Calculated properties

| compound | symmetry | case | method | remark | result |
|---|---|---|---|---|---|
| m-HfO2 | - | substitutional tantalum impurity at the hafnium site complexed with a substitutional zirconium impurity at the hafnium site, charge 0, spin 1/2, about C1 symmetry, nucleus: Hf with 7 O at 2.04 to 2.26 Å, 3.29 Å from the atom with the most spin | HSE06 | - | Voronoi spin population of the atom 0.001 electrons |
| cubic diamond (C) | - | magnesium at a substitutional site complexed with silicon at a substitutional site, charge +1, spin 1/2, about Cs symmetry, nucleus: C with 3 C at 1.52 to 1.54 Å and 1 Si at 1.82 Å, 3.0 Å from the atom with the most spin, mean of 2 alike | r²SCAN on HSE06 geometries | probably depends on the cell's size | Voronoi spin population of the atom 0.018 electrons |
| HfZrO4 | Pc, monoclinic | substitutional silicon impurity at the hafnium site complexed with a substitutional tungsten impurity at the hafnium site, polar orthorhombic phase, Hf and Zr in alternate (001) planes, charge -1, spin 3/2, about C1 symmetry, nucleus: Zr with 7 O at 2.05 to 2.28 Å, 3.42 Å from the atom with the most spin | r²SCAN on HSE06 geometries | - | Voronoi spin population of the atom 0.017 electrons |
| wurtzite AlN | P63mc | Sc on Al's site next to Zr on Al's site, charge -1, spin 1, about Cs symmetry, nucleus: Al with 4 N at 1.83 to 1.90 Å, 3.24 Å from the atom with the most spin, mean of 2 alike | DD-PBE0 on HSE06 geometries | - | Voronoi spin population of the atom 0.011 electrons |
| wurtzite ZnO | P63mc | Ag on Zn's site next to Si on Zn's site, charge +2, spin 1/2, about C1 symmetry, nucleus: Zn with 4 O at 1.96 to 1.98 Å, 3.1 Å from the atom with the most spin | DD-PBE0 on HSE06 geometries | - | Voronoi spin population of the atom 0.009 electrons |
| α-quartz SiO2 | - | substitutional aluminum impurity at the silicon site complexed with a substitutional zirconium impurity at the silicon site, charge 0, spin 1/2, about C1 symmetry, nucleus: Si with 4 O at 1.60 to 1.62 Å, 5.45 Å from the atom with the most spin | r²SCAN on HSE06 geometries | HSE06, which gave the structure, may spread the hole too far | Voronoi spin population of the atom 0.000 electrons |
| β-Si3N4 | - | substitutional mercury impurity at the silicon site, charge +1, spin 3/2, about C1 symmetry, nucleus: Si with 4 N at 1.71 to 1.74 Å, 1.74 Å from the atom with the most spin, the higher in isotropic coupling's size of 2 such | PBEsol on HSE06 geometries | the ground state is unsure | Voronoi spin population of the atom 0.004 electrons |
| ZB GaAs | - | substitutional oxygen impurity at the arsenic site complexed with a hydrogen interstitial defect, charge +1, spin 1/2, about Cs symmetry, nucleus: Ga with 4 As at 2.45 to 2.46 Å, 3.95 Å from the atom with the most spin | PBEsol on HSE06 geometries | this charge is never the stable one | Voronoi spin population of the atom 0.022 electrons |
| hexagonal La2O3 | P-3m1 | Ti on La's site, charge +2, spin 1/2, about Cs symmetry, nucleus: Ti with 4 O at 1.82 to 1.84 Å, part of the defect, 3.32 Å from the atom with the most spin | HSE06 | - | Voronoi spin population of the atom -0.008 electrons; atomic d spin population ρd (PAW sphere) -0.006 electrons |
| 3C-SiC | F-43m, cubic | substitutional boron impurity at the carbon site complexed with a substitutional boron impurity at the silicon site, 3C polytype, charge -1, spin 1/2, about C3v symmetry, nucleus: Si with 3 C at 1.89 to 1.92 Å and 1 B at 1.93 Å, 1.93 Å from the atom with the most spin, mean of 3 alike | DD-PBE0 on HSE06 geometries | - | Voronoi spin population of the atom 0.013 electrons |
| rock salt MgO | - | substitutional boron impurity at the magnesium site complexed with a substitutional sodium impurity at the magnesium site, charge +1, spin 1/2, about C1 symmetry, nucleus: Mg with 6 O at 2.02 to 2.15 Å, 2.02 Å from the atom with the most spin | DD-PBE0 on HSE06 geometries | - | Voronoi spin population of the atom -0.004 electrons |
| monoclinic ZrO2 | P21/c, monoclinic | substitutional gallium impurity at the zirconium site complexed with a substitutional tantalum impurity at the zirconium site, charge +1, spin 1/2, about C1 symmetry, nucleus: Ta with 7 O at 1.95 to 2.26 Å, part of the defect, 4.1 Å from the atom with the most spin | DD-PBE0 on HSE06 geometries | a lower, rearranged state exists | Voronoi spin population of the atom 0.000 electrons |
| rutile SnO2 | P42/mnm | Cr on Sn's site, charge +2, spin 1, about C2v symmetry, nucleus: O with 1 Cr at 1.88 Å and 2 Sn at 2.13 to 2.16 Å, 1.88 Å from the atom with the most spin, mean of 4 alike | r²SCAN on HSE06 geometries | - | Voronoi spin population of the atom -0.004 electrons |
| zinc blende SiGe | F-43m, cubic | substitutional gold impurity at the silicon site, an ordered alloy, charge 0, spin 1/2, about Cs symmetry, nucleus: Si with 4 Ge at 2.39 to 2.40 Å, 4.64 Å from the atom with the most spin, mean of 2 alike | PBEsol on HSE06 geometries | not the lowest state that a search found; the ground state is unsure; sensitive to the k-mesh | Voronoi spin population of the atom 0.018 electrons |
| diamond cubic Si | - | platinum at a substitutional site complexed with sulfur at a substitutional site, charge +1, spin 1/2, about C1 symmetry, nucleus: Si with 4 Si at 2.35 to 2.37 Å, 5.92 Å from the atom with the most spin | r²SCAN on HSE06 geometries | - | Voronoi spin population of the atom 0.029 electrons |
| wurtzite GaN | - | substitutional lithium impurity at the gallium site complexed with a substitutional silicon impurity at the gallium site, charge +1, spin 1, about C1 symmetry, nucleus: Si with 4 N at 1.73 to 1.80 Å, part of the defect, 3.87 Å from the atom with the most spin | HSE06 | - | Voronoi spin population of the atom -0.001 electrons |
| β-Ga2O3 | - | substitutional nitrogen impurity at the oxygen site complexed with a substitutional tin impurity at the gallium site, charge +1, spin 1/2, on the Ga site with 6 O at a mean 2.00 Å and the O site with 3 Ga at a mean 1.87 Å, about Cs symmetry, nucleus: Sn with 5 O at 2.03 to 2.11 Å and 1 N at 2.05 Å, part of the defect, 2.05 Å from the atom with the most spin | HSE06 | - | Voronoi spin population of the atom -0.003 electrons; s contribution to the site's PAW-sphere spin magnetisation -0.007 electrons; site-projected net spin of p character (PAW sphere) -0.008 electrons; atomic d spin population ρd (PAW sphere) 0.004 electrons; f-orbital spin population in the atom's PAW sphere 0.005 electrons |
| anatase (TiO2) | - | substitutional aluminum impurity at the titanium site complexed with a substitutional fluorine impurity at the oxygen site, charge +1, spin 1/2, about C1 symmetry, nucleus: F with 1 Al at 1.90 Å and 2 Ti at 2.12 to 2.29 Å, part of the defect, 2.6 Å from the atom with the most spin | PBEsol on HSE06 geometries | a lower, rearranged state exists | Voronoi spin population of the atom 0.013 electrons |
| zinc-blende GaP | F-43m | Ga on P's site, charge -1, spin 1/2, about Cs symmetry, nucleus: Ga with 1 Ga at 2.35 Å and 3 P at 2.37 to 2.38 Å, 2.35 Å from the atom with the most spin | DD-PBE0 on HSE06 geometries | - | Voronoi spin population of the atom 0.005 electrons |
| cubic Y2O3 | Ia-3, cubic | substitutional germanium impurity at the yttrium site complexed with a substitutional nitrogen impurity at the oxygen site, charge +3, spin 1/2, on the Y site with 6 O at a mean 2.28 Å, about C1 symmetry, nucleus: Y with 5 O at 2.16 to 2.28 Å, 3.27 Å from the atom with the most spin | PBEsol on HSE06 geometries | - | Voronoi spin population of the atom 0.005 electrons |
| alpha-Al2O3 | - | substitutional carbon impurity at the oxygen site complexed with a substitutional yttrium impurity at the aluminum site, charge 0, spin 1, about C1 symmetry, nucleus: Y with 5 O at 2.06 to 2.33 Å and 1 C at 2.35 Å, part of the defect, 2.35 Å from the atom with the most spin | HSE06 | - | Voronoi spin population of the atom 0.071 electrons; s contribution to the site's PAW-sphere spin magnetisation 0.011 electrons; site-projected net spin of p character (PAW sphere) 0.055 electrons; atomic d spin population ρd (PAW sphere) 0.066 electrons; f-orbital spin population in the atom's PAW sphere 0.015 electrons |
| HfSiO4 | I41/amd | P on Si's site next to Si on Hf's site, charge 0, spin 1/2, about C1 symmetry, nucleus: P with 4 O at 1.50 to 1.57 Å, part of the defect, 3.39 Å from the atom with the most spin | r²SCAN on HSE06 geometries | - | Voronoi spin population of the atom 0.002 electrons |